Calculated properties

Calculations on Br at the Se position in Cs₂NbSeCl₅ (I4mm) (1 out of 4) with MS0 yield a net spin moment of the cell of 1 μB and a largest spin moment on one atom of 0.785 μB.
With r2SCAN, we obtain for Gd at the Ti position in anatase titanium dioxide (I4₁/amd) (1 out of 10) a net spin moment of the cell of 6 μB and a largest spin moment on one atom of 6.724 μB.
Calculations on a neutral Ti antisite on the Pd site in Ti₃CoPd₂ (P4/mmm) (calculated in a cell of 24 atoms) with AM05 (remark: doubtful) yield a net spin moment of the cell of 0.014 μB.
With PBEsol+D3(BJ), we obtain for a neutral F vacancy in CsClF2 (Pnnm) (32-atom cell) a net spin moment of the cell of 1 μB and a largest spin moment on one atom of 0.556 μB.
With PBEsol, we obtain for a neutral S vacancy defect (next to 6 Sr) in RaSr₂S₃ (P3̄m1) (calculated in a cell of 24 atoms) (remark: doubtful) a net spin moment of the cell of 0.330 μB and a largest spin moment on one atom of 0.007 μB.
Calculations on Gd substituting for Mo in β-MoSi2 (P6222) (1 in 9) with HSE06 (remark: doubtful) yield a net spin moment of the cell of 6.75 μB and a largest spin moment on one atom of 6.885 μB.
Calculations on Lu substituting for Pt in half-Heusler TiPtGe (F-43m) (25% Lu) with r2SCAN+rVV10 (remark: doubtful: the cell's symmetry or starting geometry may have kept it from a lower structure) yield a net spin moment of the cell of 1 μB and a largest spin moment on one atom of 0.197 μB.
With r2SCAN+rVV10, we obtain for a neutral P vacancy defect (next to 3 Cu) in Sr₂CoCuP₂ (P6̄m2) (calculated in a cell of 24 atoms) (remark: doubtful) a net spin moment of the cell of 4.584 μB.
With r2SCAN, we obtain for Rb substituting for Ba (site 2 of 2) in Ba3Zr2TiO9 (P-3m1) (1 in 9) (remark: doubtful) a net spin moment of the cell of 1 μB.
Calculations on In substituting for Si in orthorhombic Ba2SiO4 (Pnma) (1 in 4) with r2SCAN yield a net spin moment of the cell of 1 μB and a largest spin moment on one atom of 0.423 μB.
With DD-RSH-CAM, we obtain for a neutral Ag vacancy defect (site 2 of 2) in Ag₂GaAlO₄ (I4̄) (calculated in a cell of 32 atoms) a net spin moment of the cell of 1 μB.
With PBEsol, we obtain for a neutral Zn vacancy defect (site 3 of 7) in Zn₇S₅Te₂ (Cm) (calculated in a cell of 28 atoms) (remark: doubtful: it relaxed to a cell whose proportions differ from the given one's by over 8%) a net spin moment of the cell of 0.685 μB and a largest spin moment on one atom of 0.129 μB.
With rVV10, we obtain for a neutral Sc vacancy defect (4-fold site) in Sc₂I₃ (C2/m) (calculated in a cell of 30 atoms) a net spin moment of the cell of 3 μB and a largest spin moment on one atom of 0.349 μB.
Calculations on As at the Te position in Ga₂S₂Te (I4₁md) (1 out of 6) with BEEF-vdW yield a net spin moment of the cell of 1 μB and a largest spin moment on one atom of 0.372 μB.
With r2SCAN, we obtain for Sb substituting for Mn in quadruple perovskite CaCu3Mn4O12 (Im-3) (1 in 8) (remark: doubtful: the run may have ended in a false, metastable or unconverged electronic or spin state) a net spin moment of the cell of 27.97 μB.
With LDA, we obtain for a neutral Tl vacancy defect (site 2 of 2) in CsRbTl₂I₄ (P2/m) (calculated in a cell of 32 atoms) a net spin moment of the cell of 0.903 μB and a largest spin moment on one atom of 0.071 μB.
With HSE06, we obtain for Sn at the Cr position (site 2 of 4) in Cr₂WMoN₄ (P3m1) (8.33% Sn doping) (remark: doubtful) a net spin moment of the cell of 15.31 μB and a largest spin moment on one atom of 2.744 μB.
Calculations on Re at the Sb position in rhombohedral antimony telluride (R3̄m) (1 out of 14) with rVV10 yield a net spin moment of the cell of 1.926 μB and a largest spin moment on one atom of 1.080 μB.
Calculations on Ge at the Sb position in double perovskite Ba₂ScSbO₆ (1 out of 4) with PBEsol (remark: doubtful) yield a net spin moment of the cell of 0.300 μB and a largest spin moment on one atom of 0.022 μB.
Calculations on Fe at the Rh position in RhAuSn₂ (P3̄m1) (1 out of 9) with r2SCAN (remark: doubtful) yield a net spin moment of the cell of 2.435 μB.
Calculations on neutral interstitial Mn in potassium manganese chloride (P2₁/m) (calculated in a cell of 30 atoms) with PBEsol (remark: not the ground state) yield a net spin moment of the cell of 33 μB and a largest spin moment on one atom of 4.289 μB.
Calculations on C at the N position (next to 4 Al and 2 Ga) in Ga₂Al₅N₇ (C2/m) (1 out of 21) with r2SCAN yield a net spin moment of the cell of 1 μB and a largest spin moment on one atom of 0.348 μB.
Calculations on a neutral Mg antisite on the Ni site in MgNiF₅ (C2/c) (calculated in a cell of 28 atoms) with CAM-B3LYP (remark: not the ground state) yield a net spin moment of the cell of 2 μB.
Calculations on Zr at the Sn position in Sn₆SiO₈ (I4̄m2) (1 out of 12) with vdW-DF2 (remark: doubtful) yield a net spin moment of the cell of 0.443 μB and a largest spin moment on one atom of 0.070 μB.